DFT results

Fe3Ni2 (space group C2/m) (-0.75% uniaxial strain along [001]) was studied in MEAM (force field), where its elastic strain energy equals 0.587 meV/atom and its stress along the uniaxial loading direction (positive for tension) equals -2.128 GPa.
MgCaGe (space group F-43m, #216) (biaxial ε<sub>∥</sub> = -2%, (111) plane) was studied in SevenNet-0 (machine-learned potential), where its elastic strain energy equals 4.551 meV/atom and its average in-plane stress (tensile positive) equals -1.423 GPa.
Hf<sub>4</sub>CN<sub>2</sub> (space group I-4m2, #119) (under uniaxial strain of -2.25% in the [110] direction, other dimensions fixed) was studied in PET-OMat-S (machine-learned potential), where its elastic strain energy equals 8.946 meV/atom and its stress along the uniaxial loading direction (positive for tension) equals -9.677 GPa.
Within DFT (LDA), GaIn<sub>6</sub>PAs<sub>6</sub> (space group Imm2, #44) (+3.6% shear, axes [010] and [001]) is found to have an elastic strain energy of 4.222 meV/atom and a shearing stress of 1.426 GPa.
Within DFT-PBE, Ti2Ru3RhAl2 (space group P4/mmm) (-2% biaxial strain in the (001) plane) (remark: doubtful) is found to have an elastic strain energy of 16.01 meV/atom.
tetragonal γ-AlLiO<sub>2</sub> (biaxial ε<sub>∥</sub> = +0.5%, (001) plane) was studied in PET-OMAD-S (machine-learned potential), where its elastic strain energy equals 0.251 meV/atom and its average in-plane stress (tensile positive) equals 0.766 GPa.
Hf3ZrO8 (space group Amm2) (+1.5% biaxial strain in the (001) plane, other dimensions held) was studied in PET-OMat-S+D3(BJ) (machine-learned potential), where its elastic strain energy equals 9.127 meV/atom and its average in-plane stress (tensile positive) equals 8.530 GPa.
CoNi3Si8 (space group R-3m) (+2% uniaxial strain along [100], other dimensions held) was studied in GFN1-xTB (tight binding), where its elastic strain energy equals 1.437 meV/atom and its stress along the uniaxial loading direction (positive for tension) equals 1.419 GPa.
SnCe<sub>2</sub>SiO<sub>8</sub> (space group I-4m2, #119) (biaxial ε<sub>∥</sub> = -1%, (110) plane) was studied in SevenNet-0 (machine-learned potential), where its elastic strain energy equals 1.580 meV/atom and its average in-plane stress (tensile positive) equals -1.760 GPa.
ordered Ge<sub>0.5625</sub>Si<sub>0.4375</sub> (space group P3m1, #156) (biaxial ε<sub>∥</sub> = +1.5%, (10-10) plane) was studied in MACE-MPA-0 (machine-learned potential), where its elastic strain energy equals 4.967 meV/atom and its average in-plane stress (tensile positive) equals 2.364 GPa.
Within MACE-MPA-0 (machine-learned potential), ABW-type AlCsSiO<sub>4</sub> (+1.2% shear, axes [010] and [001]) is found to have an elastic strain energy of 0.369 meV/atom and a shearing stress of 0.574 GPa.
SnSi<sub>5</sub>Ge<sub>6</sub> (space group C2, #5) (under uniaxial strain of +3% in the [010] direction, other dimensions fixed) was studied in SevenNet-l3i5 (machine-learned potential), where its elastic strain energy equals 6.741 meV/atom and its stress along the uniaxial loading direction (positive for tension) equals 3.073 GPa.
Within DFT (LDA), InAl<sub>5</sub>Sb<sub>6</sub> (space group P31m, #157) (biaxial ε<sub>∥</sub> = -1%, (0001) plane) is found to have an elastic strain energy of 2.253 meV/atom and an average in-plane stress (tensile positive) of -1.230 GPa.
TiGeSi<sub>2</sub>O<sub>8</sub> (space group Immm, #71) (biaxial ε<sub>∥</sub> = +2%, (100) plane) was studied in rigid-ion Morse (force field), where its elastic strain energy equals 9.543 meV/atom and its average in-plane stress (tensile positive) equals 7.913 GPa.
Within PET-MAD-S 1.6 (machine-learned potential), 4H-ZnS (space group P63mc) (-1.6% biaxial strain in the (0001) plane) is found to have an elastic strain energy of 4.896 meV/atom and an average in-plane stress (tensile positive) of -2.552 GPa.
Within DFT (r2SCAN), PtCs<sub>2</sub>I<sub>6</sub> (space group Fm-3m, #225) (biaxial ε<sub>∥</sub> = -1.2%, (001) plane) is found to have an elastic strain energy of 0.729 meV/atom and an average in-plane stress (tensile positive) of -0.216 GPa.
vacancy-ordered double perovskite SnRb<sub>2</sub>Cl<sub>6</sub> (-3% uniaxial deformation along [110]) was studied in MACE-MPA-0 (machine-learned potential), where its elastic strain energy equals 1.230 meV/atom and its stress along the uniaxial loading direction (positive for tension) equals -0.444 GPa.
low cristobalite (SiO<sub>2</sub>) (+1% uniaxial deformation along [110]) was studied in Vashishta (force field), where its elastic strain energy equals 0.220 meV/atom and its stress along the uniaxial loading direction (positive for tension) equals 0.510 GPa.
Within CHGNet 0.3.0 (machine-learned potential), Co<sub>6</sub>TiGe<sub>3</sub>Si<sub>3</sub> (space group P3m1, #156) (biaxial ε<sub>∥</sub> = -2%, (0001) plane) is found to have an elastic strain energy of 6.760 meV/atom and an average in-plane stress (tensile positive) of -4.490 GPa.
ZrSiC<sub>2</sub> (space group R3m, #160) (+1.5% uniaxial deformation along [0001]) was studied in PET-MAD-S 1.6+D3(BJ) (machine-learned potential), where its elastic strain energy equals 2.698 meV/atom and its stress along the uniaxial loading direction (positive for tension) equals 4.420 GPa.
TiZr<sub>2</sub>GeO<sub>8</sub> (space group Cm, #8) ((010) biaxial strain, ε<sub>∥</sub> = -3.6%, ε<sub>⊥</sub> = 0) was studied in DFT-PBEsol, where its elastic strain energy equals 48.52 meV/atom and its average in-plane stress (tensile positive) equals -17.68 GPa.
TiO<sub>2</sub>-II (space group Pbcn, #60) (under uniaxial strain of +2% in the [010] direction, other dimensions fixed) was studied in PET-MAD-S 1.6 (machine-learned potential), where its elastic strain energy equals 3.464 meV/atom and its stress along the uniaxial loading direction (positive for tension) equals 5.365 GPa.
Within SevenNet-l3i5 (machine-learned potential), a nanosheet of ordered W<sub>0.5</sub>Mo<sub>0.5</sub>Se<sub>2</sub> (uniaxial strain of +2.25% parallel to the shortest primitive vector) is found to have an elastic strain energy of 3.328 meV/atom and a uniaxial stress (tension positive) of 1.460 N/m.
Within r2SCAN+rVV10, ordered Cd<sub>0.2</sub>Mg<sub>0.8</sub>O (space group I-4m2, #119) (biaxial ε<sub>∥</sub> = +1.6%, (001) plane) is found to have an elastic strain energy of 1.412 meV/atom and an average in-plane stress (tensile positive) of 1.137 GPa.
NiPdGeSi (space group Pmn2<sub>1</sub>, #31) ((001) biaxial strain, ε<sub>∥</sub> = +1.6%, ε<sub>⊥</sub> = 0) was studied in CHGNet 0.3.0 (machine-learned potential), where its elastic strain energy equals 6.260 meV/atom and its average in-plane stress (tensile positive) equals 4.079 GPa.
Within DFT-PBEsol, Zn<sub>2</sub>Cd<sub>3</sub>MgTe<sub>6</sub> (space group P3m1, #156) (biaxial ε<sub>∥</sub> = +1%, (0001) plane) is found to have an elastic strain energy of 1.425 meV/atom and an average in-plane stress (tensile positive) of 0.768 GPa.
In3Ga2AsSb4 (space group R3m) (-2.4% biaxial strain in the (0001) plane) was studied in DFT-PBEsol, where its elastic strain energy equals 11.07 meV/atom and its average in-plane stress (tensile positive) equals -2.398 GPa.
Within CHGNet 0.3.0 (machine-learned potential), Al<sub>2</sub>NP (space group R3m, #160) (biaxial ε<sub>∥</sub> = +0.75%, (0001) plane) (remark: doubtful: it relaxed to a cell whose proportions differ from the given one's by over 8%) is found to have an elastic strain energy of 0.804 meV/atom and an average in-plane stress (tensile positive) of 1.143 GPa.
ordered Mo<sub>0.75</sub>W<sub>0.25</sub>S<sub>2</sub> (space group Imm2, #44) (under uniaxial strain of +1.5% in the [001] direction, other dimensions fixed) was studied in MACE-MPA-0+D3(BJ) (machine-learned potential), where its elastic strain energy equals 3.489 meV/atom and its stress along the uniaxial loading direction (positive for tension) equals 4.115 GPa.
Within PET-OMat-S (machine-learned potential), Pt<sub>5</sub>CoFe<sub>4</sub> (space group P4/mmm, #123) (-0.75% uniaxial deformation along [100]) is found to have an elastic strain energy of 0.961 meV/atom and a stress along the uniaxial loading direction (positive for tension) of -3.251 GPa.
ScMg<sub>4</sub>Na (space group F-43m, #216) (-1.2% uniaxial deformation along [111]) was studied in SevenNet-0 (machine-learned potential), where its elastic strain energy equals 0.436 meV/atom and its stress along the uniaxial loading direction (positive for tension) equals -0.454 GPa.
Zn<sub>6</sub>MgO<sub>7</sub> (space group C2/m, #12) (under uniaxial strain of +2.4% in the [010] direction, other dimensions fixed) was studied in rigid-ion Morse (force field), where its elastic strain energy equals 5.259 meV/atom and its stress along the uniaxial loading direction (positive for tension) equals 7.466 GPa.